Simulation summary

Q: What does r²SCAN give for SnCo5Mn2 [Amm2]?
A: The formation enthalpy is -0.07 eV per atom.

Task: estimate the r²SCAN result for AlCaGe3 [P-3m1].
Answer: formation enthalpy -0.40 eV per atom

Task: estimate the r²SCAN result for Zn2V4N [Fd-3m].
Answer: formation enthalpy -0.38 eV per atom

Task: estimate the r²SCAN result for NbBiSrO5 [Pnma].
Answer: formation enthalpy -2.55 eV per atom

Q: What does r²SCAN+rVV10 give for BiCuC2O6 [P3121]?
A: The formation enthalpy is -1.29 eV per atom.

Experimentally, WTe2 (Pmn21) has a formation enthalpy of -38 kJ/mol (single crystal, 298.15 K, fluorine combustion calorimetry).
Q: What does r²SCAN+rVV10 give for 2H-WTe2?
A: The formation enthalpy is -0.08 eV per atom.

Q: What does r²SCAN+U+rVV10 give for InCoTeO5 [P21/m]?
A: The formation enthalpy is -1.25 eV per atom.

Q: What does r²SCAN give for NbYTlO2 [P-1]?
A: The formation enthalpy is -2.30 eV per atom.

Q: What does r²SCAN+rVV10 give for Bi3InMnSc [C2/m]?
A: The formation enthalpy is -0.13 eV per atom.

Task: estimate the r²SCAN result for Ni3Mn2Si3 [P21/m].
Answer: formation enthalpy -0.46 eV per atom

When ReLiO4 (phase not stated) is measured, the formation enthalpy is -1060.4 kJ/mol (298.15 K).
Task: estimate the r²SCAN result for ReLiO4 [I-43m].
Answer: formation enthalpy -1.97 eV per atom

Task: estimate the r²SCAN+rVV10 result for CuRu2OI6 [C2/m].
Answer: formation enthalpy -0.21 eV per atom

Q: What does r²SCAN give for Sc10Ti13N27 [C2/m]?
A: The formation enthalpy is -1.82 eV per atom.

Q: What does r²SCAN+U give for Mn3SiO8 [P2/m]?
A: The formation enthalpy is -2.10 eV per atom.

Task: estimate the r²SCAN result for ZnBaO [P4/nmm] (no spin).
Answer: formation enthalpy -1.83 eV per atom

Q: What does r²SCAN+rVV10 give for Sr3Ge10 [R-3m]?
A: The formation enthalpy is -0.39 eV per atom.

Task: estimate the r²SCAN result for Ag2CrSi [P4mm].
Answer: formation enthalpy -0.07 eV per atom

Task: estimate the r²SCAN result for AlRhZrO5 [Pc].
Answer: formation enthalpy -2.67 eV per atom

Q: What does r²SCAN+rVV10 give for AuSe3 [P-1]?
A: The formation enthalpy is 0.00 eV per atom.

Task: estimate the r²SCAN result for Ga3NbB2 [P-3m1].
Answer: formation enthalpy -0.15 eV per atom

Task: estimate the r²SCAN+rVV10 result for V2Se3 [C2/m].
Answer: formation enthalpy -0.96 eV per atom

Task: estimate the r²SCAN+rVV10 result for Rh5As2 [P63cm].
Answer: formation enthalpy -0.27 eV per atom

Q: What does r²SCAN give for Mg2InO4 [P1]?
A: The formation enthalpy is -2.26 eV per atom.

Q: What does r²SCAN+rVV10 give for HgCaPoTe [R3m] (no spin)?
A: The formation enthalpy is -0.76 eV per atom.

Q: What does r²SCAN+rVV10 give for InSc2Te5 [C2/m] (no spin)?
A: The formation enthalpy is -0.98 eV per atom.

Q: What does r²SCAN give for LaNiMn2N3 [Cmcm]?
A: The formation enthalpy is -0.76 eV per atom.

Q: What does r²SCAN give for Nb6Si [P63/mmc]?
A: The formation enthalpy is -0.14 eV per atom.

Task: estimate the r²SCAN+U result for V4HO8P [P4/n].
Answer: formation enthalpy -2.21 eV per atom

Q: What does r²SCAN give for Be15Rh32Si17 [Im-3m]?
A: The formation enthalpy is -0.82 eV per atom.

Q: What does r²SCAN+rVV10 give for SnScSbS5 [Pnma]?
A: The formation enthalpy is -0.93 eV per atom.

Q: What does r²SCAN+rVV10 give for Bi3Cr2 [P21/c]?
A: The formation enthalpy is 0.06 eV per atom.

Task: estimate the r²SCAN+rVV10 result for Sc2Mn2S5 [C2221].
Answer: formation enthalpy -1.71 eV per atom